First-principles data

Compound, Symmetry, Theory, Result
Li2TlVSe4, I-42m, DFT-HSE06, calculated band gap 1.45 eV
orthorhombic Pd3PtAg4, "Immm, no. 71", DFT-r2SCAN, states at the Fermi level per eV per atom of its element (Pd 4d) 0.68; states at the Fermi level per eV per atom of its element (Pt 5d) 0.67; states at the Fermi level per eV per atom of its element (Ag 4d) 0.035